Computed values

ordered Hf0.75Zr0.25O2 in P-4m2; PBEsol; lattice constant a 3.571 angstrom; c-axis length 10.34 angstrom; density 9.504 g/cc; average nearest-neighbour interatomic distance 2.064 angstrom; shortest Hf nearest-neighbour distance 2.063 angstrom; longest center-to-vertex distance in the Hf coordination polyhedron 2.063 angstrom
ordered Ga0.4Al0.6As in I-4m2; r2SCAN; lattice constant a 4.014 angstrom; c-axis length 28.34 angstrom; density 4.327 g/cc; average nearest-neighbour interatomic distance 2.456 angstrom
Mo5Ta3 in P-4m2; r2SCAN; lattice constant a 4.523 angstrom; c-axis length 6.406 angstrom; density 12.96 g/cc; average nearest-neighbour interatomic distance 2.762 angstrom
ZnAg2GeTe4 in I-4; r2SCAN; lattice constant a 6.355 angstrom; c-axis length 12.10 angstrom; density 5.874 g/cc; average nearest-neighbour interatomic distance 2.667 angstrom; shortest Zn nearest-neighbour distance 2.645 angstrom; longest center-to-vertex distance in the Zn coordination polyhedron 2.645 angstrom
SnPbMg2S4 in P2/m; r2SCAN; lattice constant a 6.767 angstrom; unit-cell parameter b 3.908 angstrom; c-axis length 6.940 angstrom; density 4.809 g/cc; average nearest-neighbour interatomic distance 2.722 angstrom; conventional unit cell angle β 109.0 °
ZnPtHf in P21/m; r2SCAN; lattice constant a 4.325 angstrom; unit-cell parameter b 5.230 angstrom; c-axis length 5.008 angstrom; density 14.26 g/cc; average nearest-neighbour interatomic distance 2.691 angstrom; mean Zn–neighbor distance (12 nearest neighbors) 2.878 angstrom
Mg2Zn3Se4Te in Imm2, at 6 GPa; r2SCAN; lattice constant a 4.013 angstrom; unit-cell parameter b 4.038 angstrom; c-axis length 28.58 angstrom; density 4.936 g/cc; average nearest-neighbour interatomic distance 2.445 angstrom; shortest Zn nearest-neighbour distance 2.406 angstrom
SnTi2Sr3O9 in P-3m1; r2SCAN; lattice constant a 5.596 angstrom; c-axis length 6.862 angstrom; density 5.544 g/cc; average nearest-neighbour interatomic distance 2.119 angstrom